Simulation summary

When the $\mathrm{O_{i}}$-$\mathrm{Al_{Ga}}$ associate in monoclinic gallium(III) oxide (charge -2, on the Ga site with 6 O at 1.94 to 2.08 Å, atom: Ga with 5 O at 1.85 to 2.06 Å, 2.1 Å from the defect) is calculated with r2SCAN, the ground-state Bader charge of Ga is 1.94 e and the change in Ga Bader charge relative to the perfect crystal is 0.03 e. We ran HSE06 on r²SCAN geometries on a Ga atom (bonded to 4 O; 3.02 Å from the defect) at an O vacancy (charge +2; the missing O was bonded to 1 In, 1 Ga and 2 Zn; nearest metals Zn at 2.2 Å, Zn at 2.4 Å, In at 2.4 Å, Ga at 3.0 Å and In at 3.6 Å) in amorphous InGaZnO$_{4}$ (remark: such values missed their lab check; a learned potential made the glass; includes a lasting rearrangement of the glass) and found that its ⁷¹Ga C_Q is 34.1 MHz. We ran rev-vdW-DF2//r²SCAN+rVV10 on the reaction OH(surface) + 1/2 F2(g) → F(surface) + 1/2 O2(g) + 1/2 H2(g) on slab of GaN(0001) passivated with OH on ¾ of its uppermost Ga atoms and H$_{2}$O on the remaining ¼, after one-for-one replacement of OH by F to a coverage of 5.7 F/nm² (1.05 nm² supercell) (remark: not checked against measurements; the polar slab has an unscreened field; the starting surface has a lower form) and found that its ΔE$_{r}$ averaged over coverage from 0 to this value is -0.52 eV. We ran r²SCAN+rVV10 on the reaction toluidine → C7H8N* + H* (by C-H scission; toluidine = p-toluidine) on bare W(110) (1.13 nm² cell) (remark: not checked against measurements) and found that its reaction energy from the separated reactants to the adsorbed products is -4.54 eV. We ran DD-PBE0 on HSE06 geometries on a $\mathrm{Cu_{i}}$ center in alpha-aluminum oxide (charge +3, spin 1, about S6 symmetry, nucleus: O with 4 Al at 1.84 to 2.01 Å, 4.6 Å from the atom with the most spin, mean of 6 alike) and found that its ¹⁷O A$_{iso}$ is -0.67 MHz, its uniaxial hyperfine constant b of the oxygen-17 nucleus (A∥ = a + 2b) is -0.58 MHz, its C$_{Q}$(¹⁷O) is 2.39 MHz and its atomic spin population (Voronoi partitioning) is 0.005 electrons. When the aqueous cleavage of the Si-O bond of Si(OSiH3)(OH)F-OSiH3 (a cluster model of SiO2) by water (3 further explicit waters, in pure water, an alternative to the lowest path found, associative path) is calculated with ωB97M-V/C-PCM//B3LYP-D4 (remark: this method missed its lab check), the overall free-energy barrier ΔG‡ (25 °C, largest climb from the reactants or any earlier minimum) is 73.9 kJ mol⁻¹. We ran one-shot HSE06 on r²SCAN+rVV10 orbitals and geometries on a free-standing Hf$_{0.5}$Zr$_{0.5}$O$_{2}$ slab (parent phase: tetragonal P42/nmc, orientation: (101), cation layers: 6) (indexed on a 3.6 × 3.6 × 5.2 Å cell, Hf and Zr in alternate planes, bare, doped with 2 Gd for Hf and 1 O vacancy per 45 Å² cell, dopants in the middle layers) (remark: not checked against measurements; the doped film is only metastable; the k-mesh can miss a band edge; 4f levels left out) and found that its higher of the two faces' vacuum levels minus the valence band edge energy is 7.89 eV, its ionization energy (IE) on the side with the lower vacuum energy is 7.40 eV, its electron affinity of the surface with the higher vacuum level is 2.59 eV, its electron affinity (EA) on the lower-vacuum-level side is 2.10 eV and its theoretical electronic band gap (counting any surface states) is 5.30 eV. When the reaction Hf(NMe2)4 → Hf(NMe2)3* + NMe2* (dissociative adsorption) on O(2×2)/Ru(0001) (θ = 0.25 ML, hcp hollow) (1.01 nm² supercell) is calculated with r²SCAN+rVV10 (remark: this method missed its lab check on barriers; crowded by its periodic images), the transition-state energy relative to the adsorbed state is 0.20 eV, the relative energy of the transition state (zero = separated reactants) is -3.02 eV, the energy barrier of the reverse step is 0.04 eV and the energetic span δE, max(E$_{j}$ − E$_{i}$) with state j after state i is 0.20 eV. We ran r2SCAN on the $\mathrm{V_{O}}$-$\mathrm{Si_{Hf}}$ associate in monoclinic hafnia (lowest-energy configuration for each charge state) (remark: the supercell may bias an open shell's anisotropy; not checked against measurements) and found that its algebraically smallest eigenvalue of P$_{ij}$, the elastic dipole tensor, in the -1 charge state with E$_{F}$ at the valence-band edge (positive if the crystal expands) is -2.6 eV, its middle principal elastic dipole moment at charge -1, Fermi level at VBM (sign convention: positive expands the crystal) is 3.6 eV and its highest elastic dipole principal value for the defect with charge -1, Fermi level at the top of the valence band (expansion positive) is 9.0 eV. We ran r²SCAN+rVV10//rev-vdW-DF2 on the reaction Mo(CH2CHCH2)Cp(CO)2* → Mo(cyclo[CCHCHCHCH])(CH2CHCH2)(CO)2* + H* on Mo(110) precovered with 1.7 (Cp) per nm² (supercell area of 1.75 nm²) (remark: the same calculation in rev-vdW-DF2 missed its lab check on clean surfaces' barriers; an adsorbed state may be short-lived) and found that its activation barrier relative to the adsorbed reactant is 1.24 eV. When TiO$_{2}$:Hf (rutile, 2 Hf_Ti in 8 f.u.) (one special quasirandom structure, relaxed to zero stress, P1, a ≤ b in the ideal rutile setting) is calculated with PBEsol (remark: the same calculation in PBEsol on the r2SCAN+rVV10 structure missed its lab check), the a-axis high-frequency permittivity ε$_{∞}$ is 6.28, the bb component of the electronic dielectric tensor is 6.29 and the optical permittivity ε$_{∞}$ along c is 7.47. When the gas-phase dissociation CCl⁻ → C + Cl⁻ is calculated with ωB97M-V//ωB97X-D3(BJ) (remark: not checked against measurements), the E$_{diss}$ at 0 K is 1.76 eV. We ran harmonic transition-state theory on r²SCAN+rVV10//rev-vdW-DF2 on the reaction Co(CO)2(NO)* → Co(CO)(NO)* + CO* on Si-terminated CoSi2(111) (remark: the same calculation in rev-vdW-DF2 missed its lab check on barriers; no saddle, as the path falls straight to the products; a reactant or product has no intact minimum) and found that its lg(k$_{rev}$/s⁻¹) at 300 °C, site-normalised, unit coverages is 4.5. When the reaction Ge2H6(g) + H* → GeH3* + GeH4(g) (exchange with a surface group; the molecule's Ge atom gives one of its own H atoms to the leaving group, and takes the surface's) at a surface Si atom on Si(001)-(2×1):H at an in-plane strain of −1.5% (2.29 nm² supercell) is calculated with rev-vdW-DF2//r²SCAN+rVV10 (remark: not checked against measurements), the transition-state energy relative to the adsorbed state is 1.63 eV, the relative energy of the transition state (zero = separated reactants) is 1.31 eV, the reverse activation energy from the adsorbed products is 1.62 eV and the overall reaction barrier, maximum energy rise from any state to a subsequent state, including product desorption is 1.63 eV. We ran RPBE ΔSCF on r²SCAN+rVV10 geometries on a C atom (in C2H8N, which has no bond to the surface; bonded to 3 H and N; one of 2 alike) of reacted HNMe2 (turned into C2H8N (with H from the slab, with no bond to the surface)) on TiN(111), with a full layer of O in the places of the next N, and H on one O in three (coverage 1.08 per nm²) (remark: its lab check passed, but had no case like this; an idealized termination; other products may be lower; the hole is probably overscreened in this small cell; a charge-transfer final state, so the main line may lie higher) and found that its C 1s core-level binding energy relative to E$_{F}$ (calibrated against one experimental peak) is 287.63 eV. We ran RPBE on rescaled r²SCAN geometries on a $\mathrm{C_{i}}$ center in Os-Al compound OsAl [Pm-3m, no. 221] (lowest-energy site, C coordinated by 2 Al and 4 Os, C referenced to diamond) (remark: not checked against measurements) and found that its E$_{sol}$ (no ZPE) is 1.54 eV. When a free-standing (110) film of 6 cation layers cut from tetragonal (P42/nmc) ZrO2 (indexed on a 3.6 × 3.6 × 5.2 Å cell, in-plane lattice relaxed, with areas as cut, bare) is calculated with HSE06 on r²SCAN+rVV10 geometries (remark: not checked against measurements; the k-mesh can miss a band edge), the ionization energy averaged over both surfaces is 8.38 eV, the electron affinity averaged over both surfaces is 3.49 eV and the theoretical electronic band gap (counting any surface states) is 4.89 eV. When a Zn atom (bonded to 4 O; 2.46 Å from the defect) at interstitial H (charge -1; as a hydroxyl; nearest metals In at 2.3 Å, Zn at 2.4 Å, Zn at 2.5 Å, Zn at 2.5 Å and Zn at 2.6 Å) in amorphous indium zinc oxide with an atomic In:Zn ratio of 1:5 is calculated with r2SCAN (remark: not checked against measurements; a learned potential made the glass; metals trap two of the electrons, and in HSE06 such forms are almost never as stable as charge +1; without the cell's charged background, about 0.2 eV higher per unit of positive charge; with the core hole its sign may differ), the initial-state ΔBE(Zn 1s) vs. the Zn mean in the defect-free film is 0.19 eV and the Zn 1s binding energy shift in the initial-state approximation, relative to the same atom without the defect is 0.12 eV. When diffusion of the Co vacancy along the coincidence interface of Si-terminated CoSi2(111) with Si-terminated 3C-SiC(111) (surface cell ratio 9:13, misorientation 13.9°, ε1 = 1.5% and ε2 = 1.5% in SiC) is calculated with RPBE (remark: the same calculation in r2SCAN missed its lab check; an idealized interface), the E$_{segr}$ vs the same defect in bulk CoSi$_{2}$ (<0 = bound) is -0.77 eV. When Ni(CH$_{2}$CHCH)(ads) → Ni(ads) + CH$_{2}$CHCH(ads) on NiSi(111) with mixed Ni/Si termination is calculated with r²SCAN+rVV10//rev-vdW-DF2 (remark: the same calculation in rev-vdW-DF2 missed its lab check; the saddle has no imaginary mode on a rigid slab), the activation barrier relative to the adsorbed reactant is 0.59 eV. We ran PBE0-D3(BJ) on the gas-phase reaction PF3 + NH3 → PF2(NH2) + HF and found that its magnitude of the imaginary frequency at the transition state is 587 cm^-1, its breaking N-H bond length in the transition state is 1.138 Å, its breaking P-F bond length in the transition state is 2.129 Å, its internuclear distance of the partially formed F-H bond in the activated complex is 1.312 Å and its internuclear distance of the partially formed P-N bond in the activated complex is 1.835 Å. We ran harmonic transition-state theory on optB88-vdW//rev-vdW-DF2 on the elementary step CH$_{3}$OH* + * → CH$_{3}$* + OH* on tetragonal MoSi$_{2}$(112) with Si termination (remark: the same calculation in rev-vdW-DF2 missed its lab check on barriers) and found that its log10 k$_{fwd}$ (s⁻¹) at 200 °C is 6.8, its log10 k$_{fwd}$ (s⁻¹) at 300 °C is 8.1, its log10 k$_{fwd}$ (s⁻¹) at 400 °C is 9.1, its lg(k$_{rev}$/s⁻¹) at 300 °C, site-normalised, unit coverages is -12.4 and its log10 of the probability of reaction per surface impingement from the gas at 300 °C is -2.5. We ran one-shot HSE06 on r²SCAN+rVV10 orbitals and geometries on an unsupported 6-cation-layer Hf$_{0.5}$Zr$_{0.5}$O$_{2}$ (100) slab cleaved from the monoclinic P21/c phase (alternating Hf and Zr planes, 4 H$_{2}$O adsorbed per 27 Å² cell on each surface) (remark: not checked against measurements; some molecules are loosely bound and turn easily; sensitive to the arrangement of H; the k-mesh can miss a band edge) and found that its electron affinity from the bulk band edge for the surface with the higher vacuum level is 3.05 eV and its bulk-referenced electron affinity (lower-vacuum-level side) is 2.96 eV. We ran B2GP-PLYP-D3(BJ)//ωB97X-D3(BJ) on the gas-phase dissociative ionization e⁻ + Ir(acac)(cod) → Ir(cod) + acac⁺ (rearranged) + 2 e⁻ (acac: acetylacetonato, cod: 1,5-cyclooctadiene) (remark: not checked against measurements) and found that its reaction threshold energy from thermochemistry at 0 K is 13.65 eV.